First-principles data

Task: estimate the DFT-r2SCAN result for monoclinic Li₂YBiTe₄ (P2/m) (remark: without LO-TO splitting).
Answer: highest phonon wavenumber at q = 0 (without LO–TO splitting) 206 cm⁻¹

Q: What does DFT-PBEsol give for Co6ZnGaSn4 (P6/mmm)?
A: The wavenumber of the lowest-lying optical phonon at the Brillouin zone centre (negative if imaginary) is 47.92 cm⁻¹.

Q: What does BLYP give for monoclinic PdPt₅ (C2/m)?
A: The formation energy from the elements is 0.0 eV/atom.

Q: What does DFT-PBEsol give for Cd2Ge2AsP3 (C2)?
A: The computed electronic band gap is 0.5 eV.